Computed values

Formula	Space group	Case	Method	Remark	Result
Sn3Ge	P-4m2	neutral Ge vacancy, under -1.6% of biaxial strain in the (001) plane, 32-atom cell, Ge-rich	DFT-PBEsol	doubtful: it includes the strain energy of another functional's geometry	defect formation enthalpy ΔHf 1.6 eV
(11-20) RuCoAl4 surface	R-3m	8.1 Å film	PET-OMat-S (machine-learned potential)	-	surface energy 1.4 J/m²